Within CHGNet 0.3.0 (machine-learned potential), Cr3NiO6 (R3) (remark: not the ground state) is found to have a softest optical mode frequency at q = 0 (negative if unstable) of 143.3 1/cm.